First-principles data

compound & space group & theory & remark & m_e* [m0] \\
\hline
LiAg4F5 & I4/m & r²SCAN & - & 0.66 \\
BaPtH4 & Immm & LDA & - & 0.29 \\
LaHTeS & Pm & MS1 & doubtful & 2.16 \\
Mo3WO12 & P4 & r2SCAN+rVV10 & doubtful & 0.25 \\
BaHfP2O8 & P-3m1 & SOGGA11 & - & 0.82 \\
Sr4PBiO & I4mm & PBEsol & - & 0.23 \\
Al2AsSb & P-4m2 & WC & - & 0.12 \\
Na4SrAs2 & R-3m & PBEsol & - & 0.06 \\